First-principles data

α-cristobalite SiO2(101) with 4.9 single silanols per nm², reaction O-Co(C5H5)* + H2O + H2O → O-Co(OH)* + CpH + H2O (co-reactant's ligand exchange; following O-H* + CoCp2 → O-Co(C5H5)* + CpH; the grafted Co is bonded to one O and one OH of the surface), 1.63 nm² cell by ωB97M-V//r2SCAN+rVV10 (remark: not checked against measurements; the reference surface isn't in its lowest form; the reference surface relaxed to a lower form) => binding energy of both co-adsorbed molecules before reaction, negative if bound -1.47 eV, energy of reaction between isolated reactants and isolated products 0.55 eV, energy of reaction from isolated reactants to adsorbed products, before any product desorbs -0.19 eV, total desorption energy of the two gaseous products 0.74 eV